Computed values

Formula, Theory, Remark, Result
bilayer with InSe on top of PbI2, r2SCAN+rVV10 with HSE06 band edges, this method failed a lab check: barrier for holes, valence band offset of PbI2 with respect to InSe -0.338 eV
bilayer with MoSSe on top of MoS2, r2SCAN+rVV10 with HSE06 band edges, this method failed a lab check: barrier for holes, valence band offset of MoS2 with respect to MoSSe -0.617 eV